[ωB97M-V//ωB97X-D3(BJ)] gaseous AlCl2(iPr-amd), name: dichloro(N,N'-diisopropylacetamidinato)aluminium (remark: the ion is at best metastable): root-mean-square orbital radius r_rms of the excess electron (relaxed anion) = 1.9 Å